Computed values

| Formula | Space group | Case | Functional | Remark | Surface formation energy [J m-2] |
|---|---|---|---|---|---|
| hexagonal intermetallic HfZr(11-20) | P-6m2 | 9.7 Å thick | GGA-PBE | - | 1.74 |
| monoclinic Pb2SnS2Se(010) | Cm | 4.3 Å thick | GGA-PBE | - | 0.14 |
| orthorhombic titanium platinum silicide (TiPtSi) | Pnma | (010)-oriented surface, 7.6 Å thick | r²SCAN | - | 2.41 |
| carobbiite (KF) | - | (001)-oriented surface, 5.4 Å thick | PBE+D3 | - | 0.32 |
| GaSb-I(110) | - | 13.0 Å thick | PBE+D3(BJ) | doubtful: it includes the strain energy of another functional's geometry | 0.68 |
| γ-TiAl | P4/mmm | (110) surface, 8.0 Å film | GGA-PBE | - | 1.66 |
| β-TaNO(001) | P2_1/c | 5.1 Å thick | MACE-MPA-0 (machine-learned potential) | - | 1.23 |
| TaGe2Sb | R3m | (11-20) surface, 5.5 Å film | PET-MAD-S 1.6 (machine-learned potential) | - | 0.91 |
| cubic ruthenium germanide (RuGe) | Pm-3m | (110)-oriented surface, 17.2 Å thick | r²SCAN | doubtful: it includes the strain energy of another functional's geometry | 1.40 |
| trigonal CdHg2SeTe2(11-20) | P3m1 | 9.2 Å thick | LDA | doubtful: it includes the strain energy of another functional's geometry | 0.27 |
| B2 RuTi(110) | - | 4.3 Å thick | GGA-PBEsol | - | 2.64 |
| trigonal calcium magnesium telluride (CaMgTe2) | P3m1 | (11-20)-oriented surface, 9.5 Å thick | LAK | doubtful: it includes the strain energy of another functional's geometry | 0.33 |
| sinoite (Si2N2O) | - | (010)-oriented surface, 5.5 Å thick | RPBE | doubtful: it includes the strain energy of another functional's geometry | 1.85 |
| monoclinic cobalt nickel silicide (CoNiSi2) | P2_1 | (001)-oriented surface, 4.5 Å thick | GGA-PBE | - | 1.30 |
| orthorhombic iron boride (FeB) | Cmcm | (001)-oriented surface, 8.9 Å thick | GGA-PBEsol | - | 3.45 |
| GeSi2N4 | P21/m | (010) surface, 4.5 Å film | PET-OMAD-S (machine-learned potential) | - | 2.66 |
| Al3PAs2 | P3m1 | (11-20) surface, 4.0 Å film | GGA-PBE | - | 0.60 |
| wurtzite CdS(11-20) | - | 4.1 Å thick | PET-OMat-S (machine-learned potential) | - | 0.27 |
| hexagonal potassium tin arsenide (KSnAs) | P6_3mc | (10-10)-oriented surface, 10.7 Å thick | r²SCAN | - | 0.64 |
| In2GaAl2P5 | R3m | (11-20) surface, 8.0 Å film | GGA-PBEsol | doubtful: it includes the strain energy of another functional's geometry | 0.76 |
| LaLuN2 | P4/mmm | (110) surface, 12.4 Å film | GGA-PBEsol | doubtful: it includes the strain energy of another functional's geometry | 0.62 |
| orthorhombic tungsten molybdenum silicide (W2MoSi6) | C222 | (001)-oriented surface, 19.9 Å thick | GGA-PBE | - | 1.97 |
| monoclinic indium gallium phosphide (In2Ga3P5) | Cm | (010)-oriented surface, 6.0 Å thick | PET-MAD-S 1.6 (machine-learned potential) | - | 0.83 |
| tetragonal titanium cobalt nickel silicide (TiCoNiSi6) | I4mm | (100)-oriented surface, 3.7 Å thick | PET-OMat-S (machine-learned potential) | - | 1.36 |